{"compound": "Al-for-Mo substitution at the commensurate tetragonal MoSi₂(110)/bcc Ta(110) interface", "system": "solute on the most compressed Mo position, 1 solute per 1.06 nm² of interface area, 3:7 surface unit-cell matching, 24.7° relative rotation, Ta strains 1.4% and -3.1%", "method": "r2SCAN", "remark": "not checked against measurements; an idealized interface, with no sites tried inside the Ta", "ΔE_seg from a substitutional site in bulk MoSi₂ (negative = attractive) [eV]": -0.53}
{"compound": "Cl substituting for Mo at the (103)[010] symmetric tilt grain boundary in C11b MoSi2", "system": "substituting on the most compressed Mo site, one solute atom per 0.99 nm²", "method": "r2SCAN", "remark": "not checked against measurements", "ΔE_seg from a substitutional site in bulk MoSi₂ (negative = attractive) [eV]": -0.15}
{"compound": "Si-for-Mo substitution at the commensurate tetragonal MoSi₂(110)/β-Si₃N₄(0001) interface", "system": "antisite in place of Mo, 2.3 Å away from the interface plane, areal density one antisite per 0.53 nm², 3:1 cell matching, rotation angle 29.9°, Si₃N₄ in-plane strains of 3.1% and 2.8%", "method": "r2SCAN", "remark": "not checked against measurements; an idealized interface, with no sites tried inside the Si3N4; the two sides sheared, so it depends on the coverage; the antisite atom relaxes over 1 Å off that site", "ΔE_seg from a substitutional site in bulk MoSi₂ (negative = attractive) [eV]": -2.43}
{"compound": "Si on the Mo site at the tetragonal MoSi₂(110)/Ru(0001) coincidence interface", "system": "one antisite atom per 1.24 nm², matched at 7:19 surface cells, rotated by 4.2°, Ru strained by 1.6% and 1.3%", "method": "PBEsol", "remark": "not checked against measurements; an idealized interface, with no sites tried inside the Ru; a lower structure may exist; a lower, rearranged form isn't counted", "segregation energy at the most stable site, relative to a substitutional site in bulk MoSi₂ (negative = favorable segregation) [eV]": -3.35}
{"compound": "Si occupying Mo sites at the coincidence-lattice interface of tetragonal MoSi₂(110) against Ta-terminated TaN(0001) (WC structure)", "system": "antisite in place of Mo, 0.9 Å away from the interface plane, areal density one antisite per 0.71 nm², 4:9 cell matching, rotation angle 0.1°, TaN in-plane strains of 2.8% and 2.5%", "method": "r2SCAN", "remark": "not checked against measurements; an idealized interface, with no sites tried inside the TaN", "ΔE_seg from a substitutional site in bulk MoSi₂ (negative = attractive) [eV]": -1.92}